{"formula": "ZrIn3", "sg": "#139", "xc": "linear response in r²SCAN", "dimensionless e-ph coupling constant": 0.23}
{"formula": "Sr3AgZn", "sg": "#11", "xc": "linear response in r²SCAN", "dimensionless e-ph coupling constant": 0.31}
{"formula": "Sc4ZnAl3", "sg": "#166", "xc": "linear response in r²SCAN", "dimensionless e-ph coupling constant": 0.18}
{"formula": "ZrAsSe", "sg": "#129", "case": "spin-orbit: if heavy", "xc": "linear response in r²SCAN", "dimensionless e-ph coupling constant": 0.54}
{"formula": "Cu3SiS4", "sg": "I-42m", "xc": "linear response in r²SCAN", "dimensionless e-ph coupling constant": 0.38}
{"formula": "Ni3PtSi4", "sg": "#11", "xc": "linear response in r²SCAN", "dimensionless e-ph coupling constant": 0.29}
{"formula": "Dy2Ni2Cd3", "sg": "Cmmm", "xc": "linear response in r²SCAN", "dimensionless e-ph coupling constant": 0.39}
{"formula": "Y3Ni6Ga2", "sg": "#229", "xc": "linear response in r²SCAN", "dimensionless e-ph coupling constant": 0.40}